Simulation summary

- decomposition of surface-bound HCOOH to surface-bound COOH and hydrogen adatom on Ru(0001): harmonic transition-state theory on optB88-vdW//rev-vdW-DF2 (remark: the same calculation in rev-vdW-DF2 missed its lab check on barriers) base-10 logarithm of the forward reaction rate constant in s⁻¹ at 200 °C 9.6, base-10 logarithm of the forward reaction rate constant in s⁻¹ at 300 °C 10.1, base-10 logarithm of the forward reaction rate constant in s⁻¹ at 400 °C 10.4, log10 of the reverse rate constant in s⁻¹ at 300 °C, per site at unit coverages 4.1, base-10 logarithm of the reactive sticking coefficient at 300 °C -0.1
- the reaction MoO2(CH3)Cl* + H* → MoO2Cl* + CH4* on Mo(321): harmonic transition-state theory on r2SCAN+rVV10//rev-vdW-DF2 (remark: the same calculation in rev-vdW-DF2 missed its lab check on barriers; the saddle is only one stage's, and another may be higher; DFT didn't follow the whole path) log₁₀(k_1/s⁻¹), forward step, per site with θ = 1 for each adsorbed reactant, T = 200 °C -1.8, log₁₀(k_1/s⁻¹), forward step, per site with θ = 1 for each adsorbed reactant, T = 300 °C 0.9, log₁₀(k_1/s⁻¹), forward step, per site with θ = 1 for each adsorbed reactant, T = 400 °C 2.7, log10 of the reverse rate constant in s⁻¹ at 300 °C, per site at unit coverages 4.3